| formula | symmetry | method | result |
|---|---|---|---|
| MnCo2Ru | P4/mmm | r²SCAN | average atomic basin volume of manganese from Bader analysis 10.4 Å^3; average atomic basin volume of cobalt from Bader analysis 11.5 Å^3; average atomic basin volume of ruthenium from Bader analysis 15.9 Å^3 |
| Fe2AlGe (iron aluminum germanide) | P4/mmm | r²SCAN | average atomic basin volume of iron from Bader analysis 14.1 Å^3; average atomic basin volume of aluminum from Bader analysis 5.8 Å^3; average atomic basin volume of germanium from Bader analysis 14.9 Å^3 |
| Pd2InBi intermetallic | P4/mmm | r²SCAN | average atomic basin volume of palladium from Bader analysis 19.1 Å^3; average atomic basin volume of indium from Bader analysis 16.1 Å^3; average atomic basin volume of bismuth from Bader analysis 23.9 Å^3 |
| Gd4GeO8 | Pnma | r²SCAN | average atomic basin volume of gadolinium from Bader analysis 14.8 Å^3; average atomic basin volume of germanium from Bader analysis 8.3 Å^3; average atomic basin volume of oxygen from Bader analysis 14.5 Å^3 |
| Hf4SiC2P | P-6m2 | r²SCAN | average atomic basin volume of hafnium from Bader analysis 12.5 Å^3; average atomic basin volume of silicon from Bader analysis 23.1 Å^3; average atomic basin volume of carbon from Bader analysis 14.4 Å^3; average atomic basin volume of phosphorus from Bader analysis 20.6 Å^3 |
| Gd2OsB6 | Pbam | r²SCAN | average atomic basin volume of gadolinium from Bader analysis 14.1 Å^3; average atomic basin volume of osmium from Bader analysis 16.2 Å^3; average atomic basin volume of boron from Bader analysis 9.0 Å^3 |
| HfRh2Cu intermetallic | Fm-3m | r²SCAN | average atomic basin volume of hafnium from Bader analysis 12.1 Å^3; average atomic basin volume of rhodium from Bader analysis 17.7 Å^3; average atomic basin volume of copper from Bader analysis 11.8 Å^3 |
| FePd4Ag | Pmmm | r²SCAN | average atomic basin volume of iron from Bader analysis 11.0 Å^3; average atomic basin volume of palladium from Bader analysis 15.9 Å^3; average atomic basin volume of silver from Bader analysis 15.2 Å^3 |
| Ca2Ni2In intermetallic | Cmmm | r²SCAN | average atomic basin volume of calcium from Bader analysis 14.4 Å^3; average atomic basin volume of nickel from Bader analysis 21.2 Å^3; average atomic basin volume of indium from Bader analysis 35.6 Å^3 |
| Y13Ag2 intermetallic | P-1 | r²SCAN | average atomic basin volume of yttrium from Bader analysis 29.2 Å^3; average atomic basin volume of silver from Bader analysis 39.8 Å^3 |
| VIr5Al4 | P4/mmm | r²SCAN | average atomic basin volume of vanadium from Bader analysis 9.5 Å^3; average atomic basin volume of iridium from Bader analysis 21.9 Å^3; average atomic basin volume of aluminum from Bader analysis 4.0 Å^3 |
| CaGe(BO3)2 | C2/c | r²SCAN | average atomic basin volume of calcium from Bader analysis 11.8 Å^3; average atomic basin volume of germanium from Bader analysis 6.0 Å^3; average atomic basin volume of boron from Bader analysis 1.5 Å^3; average atomic basin volume of oxygen from Bader analysis 13.5 Å^3 |